At the DFT (r2SCAN) level, a neutral scandium-on-rhodium antisite in Sc$_3$RhGa$_2$ (space group P4/mmm) (supercell size: 24 atoms) shows a mean outward displacement of first-shell atoms from the defect site of 0.119 Å and a maximum change in position of a host atom of 0.153 Å.